According to HSE06 on r2SCAN geometries, a Ga atom (bonded to 4 O; 3.75 Å from the defect) at an O vacancy holding one H (charge -1; as H on metal; the missing O was bonded to 3 In and 1 Ga; nearest metals Ga at 2.0 Å, Ga at 2.2 Å, In at 2.3 Å, In at 2.3 Å and In at 2.9 Å) in InGaZnO4 in the amorphous state (remark: such values missed their lab check; a learned potential made the glass; metals trap two of the electrons, and in HSE06 such forms are almost never as stable as charge +1; includes a lasting rearrangement of the glass) has a ⁷¹Ga quadrupole coupling C_Q (eQV_zz/h) of 15.6 MHz. At the LAK on r2SCAN geometries level, a Ga atom (bonded to 4 O; 2.19 Å from the defect) at interstitial H (charge -1; as a hydroxyl; nearest metals Ga at 2.2 Å, Zn at 2.2 Å, Ga at 2.5 Å, Zn at 2.6 Å and In at 3.1 Å) in amorphous In-Ga-Zn oxide (In:Ga:Zn = 4:2:3) (remark: such values missed their lab check; a learned potential made the glass; metals trap two of the electrons, and in HSE06 such forms are almost never as stable as charge +1; includes a lasting rearrangement of the glass) shows a ⁷¹Ga quadrupole coupling C_Q (eQV_zz/h) of 12.6 MHz. At the LAK on r2SCAN geometries level, a Ga atom (bonded to 4 O at 1.83 to 1.89 Å) (the 3rd highest in coupling of 3 such) in amorphous indium gallium zinc oxide with an atomic ratio of In:Ga:Zn = 1:4:1 (defect-free, quenched sample 2) (remark: such values missed their lab check; a learned potential made the glass) shows a ⁷¹Ga quadrupole coupling C_Q (eQV_zz/h) of -5.4 MHz. According to LAK on r2SCAN geometries, a Ga atom (bonded to 5 O; 3.88 Å from the defect) at an O vacancy holding one H (charge -1; as H on metal; the missing O was bonded to 2 Ga and 1 Zn; nearest metals Ga at 1.2 Å, Ga at 1.8 Å, Zn at 2.5 Å, Ga at 3.3 Å and Ga at 3.3 Å) in amorphous Ga-Zn oxide (Ga:Zn = 5:1) (remark: such values missed their lab check; a learned potential made the glass; metals trap two of the electrons, and in HSE06 such forms are almost never as stable as charge +1) has a ⁷¹Ga quadrupole coupling C_Q (eQV_zz/h) of 9.0 MHz. According to LAK on r2SCAN geometries, a Ga atom (bonded to 5 O; to 4 O without the defect; 3.88 Å from the defect) at an O vacancy holding one H (charge -1; as H on metal; the missing O was bonded to 1 In, 2 Ga and 1 Zn; nearest metals Zn at 1.5 Å, Ga at 1.8 Å, Ga at 2.1 Å, Zn at 2.6 Å and In at 3.6 Å) in amorphous indium gallium zinc oxide with an atomic ratio of In:Ga:Zn = 2:3:1 (remark: such values missed their lab check; a learned potential made the glass; metals trap two of the electrons, and in HSE06 such forms are almost never as stable as charge +1) has a ⁷¹Ga quadrupole coupling C_Q (eQV_zz/h) of -12.1 MHz. According to DFT-r2SCAN, a Ga atom (bonded to 4 O; 2.89 Å from the defect) at interstitial H (charge +1; as a hydroxyl; nearest metals Ga at 2.3 Å, Zn at 2.7 Å, In at 2.7 Å, Ga at 2.9 Å and In at 2.9 Å) in amorphous indium gallium zinc oxide with an atomic ratio of In:Ga:Zn = 1:3:2 (remark: such values missed their lab check; a learned potential made the glass) has a ⁷¹Ga quadrupole coupling C_Q (eQV_zz/h) of 12.1 MHz and an asymmetry parameter η of the electric field gradient tensor of 0.34. At the DFT-r2SCAN level, a Ga atom (bonded to 5 O at 1.84 to 2.16 Å) in amorphous indium gallium zinc oxide with an atomic ratio of In:Ga:Zn = 2:2:1 (defect-free, quenched sample 7) (remark: such values missed their lab check; a learned potential made the glass) shows a ⁷¹Ga quadrupole coupling C_Q (eQV_zz/h) of 13.7 MHz and an asymmetry parameter η of the electric field gradient tensor of 0.43. At the HSE06 on r2SCAN geometries level, a Ga atom (neighbours O at 1.84, 1.91, 2.07 and 2.15 Å; H at 1.68 Å; nearest metal Zn at 2.94 Å; 1.68 Å from the defect) at an O vacancy holding one H (charge -1; as H on metal; the missing O was bonded to 1 In, 1 Ga and 1 Zn; nearest metals Ga at 1.9 Å, Zn at 1.9 Å, In at 2.2 Å, In at 3.5 Å and Ga at 3.5 Å) in amorphous indium gallium zinc oxide with an atomic ratio of In:Ga:Zn = 2:1:2 (remark: such values missed their lab check; a learned potential made the glass; it may ionize in a larger cell; metals trap two of the electrons, and in HSE06 such forms are almost never as stable as charge +1) shows a ⁷¹Ga quadrupole coupling C_Q (eQV_zz/h) of -18.3 MHz and an asymmetry parameter η of the electric field gradient tensor of 0.75. At the DFT-r2SCAN level, a Ga atom (bonded to 4 O; 3.32 Å from the defect) at interstitial H (charge +1; as a hydroxyl; nearest metals Zn at 2.2 Å, Zn at 2.5 Å, Zn at 2.5 Å, In at 2.7 Å and Zn at 3.1 Å) in amorphous In-Ga-Zn oxide (In:Ga:Zn = 1:1:2) (remark: such values missed their lab check; a learned potential made the glass) shows a ⁷¹Ga quadrupole coupling C_Q (eQV_zz/h) of -6.5 MHz and an asymmetry parameter η of the electric field gradient tensor of 0.58. At the DFT-r2SCAN level, a Ga atom (with a share of the trapped electrons; neighbours O at 1.82, 1.89 and 1.90 Å; nearest metal Zn at 2.41 Å; 2.09 Å from the defect) at an O vacancy holding one H (charge -1; as H on metal; the missing O was bonded to 2 Ga and 2 Zn; nearest metals Zn at 1.9 Å, Ga at 2.1 Å, Ga at 2.1 Å, Zn at 2.2 Å and Zn at 3.2 Å) in amorphous Ga-Zn oxide (Ga:Zn = 1:1) (remark: such values missed their lab check; a learned potential made the glass; metals trap two of the electrons, and in HSE06 such forms are almost never as stable as charge +1; the sign means little, as η is near 1) shows a ⁷¹Ga quadrupole coupling C_Q (eQV_zz/h) of -15.7 MHz and an asymmetry parameter η of the electric field gradient tensor of 0.93. At the r2SCAN with semicore states level, a Ga atom (bonded to 4 O at 1.81 to 1.91 Å) in amorphous indium gallium zinc oxide with an atomic ratio of In:Ga:Zn = 3:2:1 (defect-free, quenched sample 1) (remark: such values missed their lab check; a learned potential made the glass) shows a ⁷¹Ga quadrupole coupling C_Q (eQV_zz/h) of 20.1 MHz. According to HSE06 on r2SCAN geometries, a Ga atom (bonded to 4 O; 3.70 Å from the defect) at an O vacancy holding two H (charge 0; as two H on metals; the missing O was bonded to 1 Ga and 3 Zn; nearest metals Ga at 1.9 Å, Zn at 2.0 Å, Zn at 2.0 Å, Zn at 2.3 Å and Ga at 3.4 Å) in amorphous indium gallium zinc oxide with an atomic ratio of In:Ga:Zn = 1:3:6 (remark: such values missed their lab check; a learned potential made the glass) has a ⁷¹Ga quadrupole coupling C_Q (eQV_zz/h) of -16.1 MHz. According to DFT-r2SCAN, a Ga atom (bonded to 4 O; 3.69 Å from the defect) at an O vacancy holding one H (charge +1; as H on metal; the missing O was bonded to 3 Ga; nearest metals Ga at 1.8 Å, Ga at 2.0 Å, Ga at 2.3 Å, Zn at 3.2 Å and Ga at 3.3 Å) in a-GaZnO (Ga:Zn = 2:1) (remark: such values missed their lab check; a learned potential made the glass; the sign means little, as η is near 1) has a ⁷¹Ga quadrupole coupling C_Q (eQV_zz/h) of -10.4 MHz and an asymmetry parameter η of the electric field gradient tensor of 0.91. According to DFT-r2SCAN, a Ga atom (bonded to 5 O at 1.85 to 2.07 Å) in a-InGaO (In:Ga = 1:1) (defect-free, quenched sample 1) (remark: such values missed their lab check; a learned potential made the glass; the sign means little, as η is near 1) has a ⁷¹Ga quadrupole coupling C_Q (eQV_zz/h) of -17.9 MHz and an asymmetry parameter η of the electric field gradient tensor of 0.95. At the HSE06 on r2SCAN geometries level, a Ga atom (bonded to 5 O; 3.03 Å from the defect) at interstitial H (charge -1; as H on metal; nearest metals Ga at 1.6 Å, In at 2.5 Å, Ga at 3.0 Å, Ga at 3.2 Å and Ga at 3.5 Å) in a-InGaO (In:Ga = 1:5) (remark: such values missed their lab check; a learned potential made the glass; usually not the lowest form at this charge) shows a ⁷¹Ga quadrupole coupling C_Q (eQV_zz/h) of 22.9 MHz. According to LAK on r2SCAN geometries, a Ga atom (bonded to 5 O at 1.91 to 2.11 Å) in a-InGaO (In:Ga = 1:2) (defect-free, quenched sample 1) (remark: such values missed their lab check; a learned potential made the glass) has a ⁷¹Ga quadrupole coupling C_Q (eQV_zz/h) of 13.4 MHz.